* orthorhombic TaAuRb₂Te₄ (Fddd, #70): r2SCAN+rVV10 unsigned quadrupole coupling constant (QCC) of Au 199 MHz, highest nuclear quadrupole resonance frequency of gold 99.7 MHz
* tetragonal Ru₄MnTi₅ (P4/mmm, #123): r2SCAN + spin-orbit coupling magnetic anisotropy energy (MAE) -0.089 meV per magnetic atom
* θ-Al2O3 (C2/m), Si on Al's site next to a vacancy of O: HSE06 (remark: some electrons of Si_Al–v_O(-4) may be the host's own; Si_Al–v_O(-4) may not be converged) metastable transition level ε(-3/-4) measured from the VBM 6.29 eV, metastable transition level ε(-3/-4) measured down from the CBM 0.29 eV
* orthorhombic Ir₂Ru (Immm, #71): r2SCAN unsigned quadrupole coupling constant (QCC) of Ir 14.3 MHz, highest nuclear quadrupole resonance frequency of iridium 7.26 MHz